Simulation summary

The Au_{Nb} defect (6-fold site) in tetragonal Nb3B2 in P4/mbm, no. 127 (1/18 substitution) was studied in GGA-PBEsol, where its density of states within about 0.4 eV of the Fermi level equals 0.380 states/eV per atom.